rev-vdW-DF2//r²SCAN+rVV10 run on α-cristobalite SiO₂(101) with a single-silanol density of 4.9 × 10^14 cm⁻², etch step (*O)3Si(OH) + HF(g) + NH3(g) → (*O)2SiF(OH) + *OH + NH3(g) (HF breaking the Si-O back bond, with NH3 as the proton's relay), 1.63 nm² supercell (remark: not checked against measurements; a proton is already shared or passed in the adsorbed state; other bonds change too) finished: initial-state coadsorption energy E_coads for both molecules (negative values indicate binding) = -1.81 eV
rev-vdW-DF2//r²SCAN+rVV10 run on (0001) face of beta-Si₃N₄ carrying 6.0 NH₂ and 6.0 NH groups per square nanometer, etch step (*N)2ZrF2 + HF(g) + H2O(g) → (*N)ZrF3 + *NH + H2O(g) (HF breaking the Zr-N back bond, with H2O as the proton's relay; once the site has reacted with 1 HF; Zr in place of the reacting Si atom; the site also has a dative bond to *NH; the site also has a dative bond to *NH2), cell area 1.50 nm² (remark: not checked against measurements; a proton is already shared or passed in the adsorbed state) finished: E(slab with both reactants co-adsorbed) − E(slab) − ΣE(isolated molecules) = -1.50 eV
HSE06-D3(BJ)//r²SCAN+rVV10 run on dimerized Si₀.₅Ge₀.₅(100)-(2×1) with all dimer atoms singly capped by hydrogen, etch step (*Ge)(*Si)GeF2 + HF(g) + H2O(g) → (*Si)GeF3 + *GeH + H2O(g) (HF breaking the Ge-Ge back bond, with H2O as the proton's relay; once the site has reacted with 1 HF), at the Ge coordinated before reaction to two F (1.75, 1.77 Å), one Si (2.39 Å) and one Ge (2.42 Å), the 2.42 Å bond breaking, 1.22 nm² cell (remark: not checked against measurements; one random arrangement of the alloy) finished: E(slab with both reactants co-adsorbed) − E(slab) − ΣE(isolated molecules) = -0.87 eV, reaction energy from separated reactants to separated products = 0.13 eV, ΔE (separated reactants → adsorbed products) = -0.20 eV, energy required to desorb the volatile reaction product = 0.33 eV